When the etch step (*O)3SiH + HF(g) + NH3(g) → (*O)2SiHF + *OH + NH3(g) (HF breaking the Si-O back bond, with NH3 as the proton's relay) on α-cristobalite SiO2(101) with 4.9 Si-H per nm² (1.63 nm² cell) is calculated with r2SCAN+rVV10, the zero-point energy correction to the co-adsorption energy of the two reactant molecules is 0.16 eV and the ZPE correction to the reaction energy (separated reactants → separated products) is 0.10 eV.

We ran r2SCAN+rVV10 on the etch step (*N)3Si(NH2) + HF(g) + H2O(g) → (*N)3SiF + H2O(g) + NH3(g) (HF replacing NH2, with H2O as the proton's relay) on amorphous Si$_3$N$_4$ functionalized with NH$_2$ (4.3/nm²) and NH (4.3/nm²) (at the Si that starts bonded to N at 1.72, N at 1.75, N at 1.77 and N at 1.77 Å, whose 1.72 Å bond breaks, 1.16 nm² cell) (remark: one patch of a glass that a learned potential made; one site of one small amorphous model; the surface is metastable, as it has a lower form) and found that its zero-point energy correction to the co-adsorption energy of the two reactant molecules is 0.19 eV.

When the etch step (*Si)3SiH + H2O(g) + NH3(g) → (*Si)3Si(OH) + H2(g) + NH3(g) (H2O replacing H, with NH3 as the proton's relay) on Si(111) with one H bonded to every outermost Si atom (1.15 nm² cell) is calculated with r2SCAN+rVV10, the zero-point correction to the co-adsorption energy of both molecules before reaction is 0.15 eV and the ZPE correction to the reaction energy (separated reactants → separated products) is -0.14 eV.